Task: estimate the HSE03 result for a sheet of Hf2ZrSeS5 (remark: doubtful: it includes the strain energy of another functional's geometry).
Answer: ΔE_mix vs. isostructural 2D Hf2ZrS6 and 2D Hf2ZrSe6 -0.714 meV atom⁻¹